## CdGa₄Sb₄S (R3m)
r2SCAN+rVV10 results
pressure shift rate of the highest-frequency vibrational mode: 6.9 cm-1/GPa
Gruneisen parameter of the highest phonon mode: 1.17
minimum of −∂ln ωi/∂ln V over modes with ωi ≥ 50 cm-1: 0.99
elastic bulk modulus: 57 GPa

## ZnMoTeO₆ (P2₁2₁2)
r2SCAN+rVV10 results
pressure shift rate of the highest-frequency vibrational mode: -1.7 cm-1/GPa
Gruneisen parameter of the highest phonon mode: -0.11
minimum of −∂ln ωi/∂ln V over modes with ωi ≥ 50 cm-1: -0.3
elastic bulk modulus: 64 GPa

## TaAs (tantalum arsenide) (I4₁md)
r2SCAN results
pressure shift rate of the highest-frequency vibrational mode: 1.8 cm-1/GPa
Gruneisen parameter of the highest phonon mode: 1.32
minimum of −∂ln ωi/∂ln V over modes with ωi ≥ 50 cm-1: 1.3
elastic bulk modulus: 186 GPa

## Heusler YAu₂In
r2SCAN results
pressure shift rate of the highest-frequency vibrational mode: 3.6 cm-1/GPa
Gruneisen parameter of the highest phonon mode: 2.50
minimum of −∂ln ωi/∂ln V over modes with ωi ≥ 50 cm-1: 2.5
elastic bulk modulus: 101 GPa

## δ-NbNi₃
r2SCAN results
pressure shift rate of the highest-frequency vibrational mode: 2.6 cm-1/GPa
Gruneisen parameter of the highest phonon mode: 2.26
minimum of −∂ln ωi/∂ln V over modes with ωi ≥ 50 cm-1: 1.5
elastic bulk modulus: 230 GPa

## MgVO₃ (magnesium vanadium oxide) (Cmcm)
r2SCAN+U results
pressure shift rate of the highest-frequency vibrational mode: 6.8 cm-1/GPa
Gruneisen parameter of the highest phonon mode: 0.82
minimum of −∂ln ωi/∂ln V over modes with ωi ≥ 50 cm-1: -6.6
elastic bulk modulus: 120 GPa

## matteuccite (NaHSO₄·H₂O)
r2SCAN results
pressure shift rate of the highest-frequency vibrational mode: -5.1 cm-1/GPa
Gruneisen parameter of the highest phonon mode: -0.04
minimum of −∂ln ωi/∂ln V over modes with ωi ≥ 50 cm-1: -1.3
elastic bulk modulus: 28 GPa

## cotunnite-type PbBr₂
r2SCAN+rVV10 results
pressure shift rate of the highest-frequency vibrational mode: 2.0 cm-1/GPa
Gruneisen parameter of the highest phonon mode: 0.40
minimum of −∂ln ωi/∂ln V over modes with ωi ≥ 50 cm-1: 0.2
elastic bulk modulus: 26 GPa